DFT results

Task: estimate the PBEsol result for monoclinic GaIn4P3As2 (space group Cm, #8).
Answer: lattice parameter a 7.198 Å, lattice parameter b 4.156 Å and unit cell dimension c 17.18 Å

Task: estimate the PBEsol result for cubic Co4WMo (space group F-43m, #216).
Answer: lattice parameter a 6.529 Å